compound; space group; case; functional; remark; result
BaMgGa3; I-4m2; -; PBEsol; -; "density of states within about 0.2 eV of the Fermi level 0.353 states/eV per atom; shear modulus (Hill average) 32.30 GPa; Young's modulus (Hill average) 78.98 GPa; elastic constant C11 76.33 GPa; elastic constant C12 34.51 GPa; elastic constant C13 31.98 GPa"
Cu₂Al; I4₁/amd; (001) slab, 22.2 Å film; HSE06; -; density of states within about 0.2 eV of the Fermi level 0.233 states/eV per atom
AgTlO₂; R-3m; (11-20) slab, 12.0 Å film; PBEsol; -; density of states within about 0.2 eV of the Fermi level 0.218 states/eV per atom
BaCa2Sn; Cmcm; (001) surface, 18.0 Å film; r²SCAN+SOC; -; density of states within about 0.2 eV of the Fermi level 0.779 states/eV per atom
FeN4; P-1; -; LDA; -; "density of states within about 0.2 eV of the Fermi level 0.380 states/eV per atom; largest spin moment on one atom 0.104 μB"
Ni₅AsTe₂; I4/mmm; nanosheet, 3 layers; optB88-vdW; -; density of states within about 0.2 eV of the Fermi level 0.754 states/eV per atom
CaPdBi; -; (100) film, about 11 Å thick (on the ordered crystal's own axes); r2SCAN; -; density of states within about 0.2 eV of the Fermi level 0.482 states/eV per atom
BaLa₄; I4/mmm; -; HSE06; -; density of states within about 0.2 eV of the Fermi level 1.217 states/eV per atom
Fe₄CoAl; -; (110) thin film, about 8 Å thick, with In for the outermost Al; AM05; -; "density of states within about 0.2 eV of the Fermi level 0.844 states/eV per atom; spin polarisation near the Fermi level -40.45 %; largest spin moment on one atom 2.706 μB"
Pd₃Au₄; Immm; (010) slab, 3.9 Å film; HSE06; -; density of states within about 0.2 eV of the Fermi level 0.426 states/eV per atom
La₂PTe; R3m; (11-20) slab, 8.5 Å film; r²SCAN+SOC; -; density of states within about 0.2 eV of the Fermi level 0.531 states/eV per atom
AgCuNiSn; R-3m; (10-10) surface, 5.0 Å film; HSE06; -; density of states within about 0.2 eV of the Fermi level 0.444 states/eV per atom
AuSn2Sb; R-3m; (11-20) surface, 4.2 Å film; TM; -; density of states within about 0.2 eV of the Fermi level 0.498 states/eV per atom
Tm₂Ni₂Al; Immm; -; r2SCAN; -; "density of states within about 0.2 eV of the Fermi level 1.592 states/eV per atom; spin polarisation near the Fermi level -60.76 %; largest spin moment on one atom 1.631 μB"
Mg2PdSn2; -; (101) film, about 9 Å thick (on the ordered crystal's own axes); SCAN+rVV10; -; density of states within about 0.2 eV of the Fermi level 0.210 states/eV per atom
Ag₄CuZn₅; P4/mmm; (110) slab, 4.2 Å film; HISS; doubtful; density of states within about 0.2 eV of the Fermi level 0.249 states/eV per atom
Ti₂RuSi₂; -; (100) thin film, about 9 Å thick (on the ordered crystal's own axes); rev-vdW-DF2; -; density of states within about 0.2 eV of the Fermi level 0.710 states/eV per atom
Ta₄Pt₅Zn; P4/mmm; -; r²SCAN+SOC; -; density of states within about 0.2 eV of the Fermi level 0.434 states/eV per atom
Ir₄Rh; I4/m; (110) slab, 8.5 Å film; r2SCAN; -; density of states within about 0.2 eV of the Fermi level 1.327 states/eV per atom
Ba₂ScO₄; I4/mmm; (001) slab, 19.8 Å film; r²SCAN+rVV10; -; density of states within about 0.2 eV of the Fermi level 1.170 states/eV per atom
Mg₂Tl; P-62m; (10-10) slab, 7.0 Å film; LDA; doubtful; density of states within about 0.2 eV of the Fermi level 0.291 states/eV per atom
Sc₃CuO; Cmcm; (110) slab, 9.4 Å film; PBEsol; -; density of states within about 0.2 eV of the Fermi level 0.938 states/eV per atom
Fe2CoNi4; I4/mmm; (110) surface, 8.7 Å film; r²SCAN+rVV10; -; "density of states within about 0.2 eV of the Fermi level 0.872 states/eV per atom; spin polarisation near the Fermi level -69.70 %; largest spin moment on one atom 3.245 μB"
Sr₂PdAuIn₄; Amm2; (010) slab, 9.1 Å film; r²SCAN+SOC; doubtful; density of states within about 0.2 eV of the Fermi level 0.563 states/eV per atom
La₄PdAg₃; P4/mmm; (110) slab, 13.2 Å film; HSE06; doubtful; density of states within about 0.2 eV of the Fermi level 0.696 states/eV per atom
HfNbMn₂; P4/mmm; -; PBEsol; -; "density of states within about 0.2 eV of the Fermi level 0.764 states/eV per atom; mean Fermi velocity 3.834 10⁵ m/s; spin polarisation near the Fermi level -18.86 %; shear modulus (Hill average) 82.02 GPa; Young's modulus (Hill average) 216.9 GPa; elastic constant C11 384.4 GPa"
Sc₂NO; C2/c; (010) slab, 12.5 Å film; HSE06; -; density of states within about 0.2 eV of the Fermi level 0.304 states/eV per atom
Mg2Au2Ag; P4/mbm; (100) surface, 11.2 Å film; HSE06; -; density of states within about 0.2 eV of the Fermi level 0.328 states/eV per atom
Bi₂AsTe; R-3m; -; HSE06; doubtful; "density of states within about 0.2 eV of the Fermi level 0.567 states/eV per atom; mean Fermi velocity 9.899 10⁵ m/s"
ordered In₀.₅Al₀.₅S; I4/mcm; -; LDA; -; density of states within about 0.2 eV of the Fermi level 0.054 states/eV per atom
Ga₂Sn₂Bi; P4/mbm; (100) slab, 8.5 Å film; LDA; doubtful; density of states within about 0.2 eV of the Fermi level 0.387 states/eV per atom
Ag₂CuAl₄; Imm2; -; HSE06; -; density of states within about 0.2 eV of the Fermi level 0.300 states/eV per atom